First-principles data

formula	system	functional	remark	reaction energy for uptake of the ligand [eV]
fluorinated monoclinic ZrO2(-111), with 18.0 F per nm²	reaction Zr(acac)* + F* + Hacac(g) → Zr(acac)2* + HF(g) at a top Zr atom (originally bonded to 6 F; already out on the surface, 6.4 Å from its lattice site), in a rebuilt form of the surface, 1.33 nm² cell	r2SCAN+rVV10	not checked against measurements; includes a rearrangement of the surface; the last uptake includes an O atom's return to its site; the surface has many rebuilt forms, and lower ones may exist; the surface is metastable, as it has a lower form	-0.76